Calculated properties

monoclinic MnSb2Se4 (C2/m), Ti incorporated on the Sb sublattice (Ti(Sb)) (5-fold site), Ti doping level: 12.5% by rev-vdW-DF2 => avg. dopant–NN distance (5 neighbors) 2.643 angstrom, change in cell volume per atom -3.609 %
orthorhombic SnGe (Fmmm), Zn incorporated on the Ge sublattice (Zn(Ge)), 10% Zn-doped, under +3% (001) epitaxial strain by DFT (PBE) (remark: doubtful) => avg. dopant–NN distance (5 neighbors) 2.866 angstrom
Ag2S (Cmcm), Br substituting for S, under -2.4% of biaxial strain in the (001) plane, 1 in 8 by DFT (PBEsol) => avg. dopant–NN distance (5 neighbors) 2.793 angstrom, change in cell volume per atom 0.727 %
cubic CaB6 (Pm-3m), C incorporated on the B sublattice (C(B)), C doping level: 8.33% by r2SCAN meta-GGA => avg. dopant–NN distance (5 neighbors) 1.665 angstrom, change in cell volume per atom -3.500 %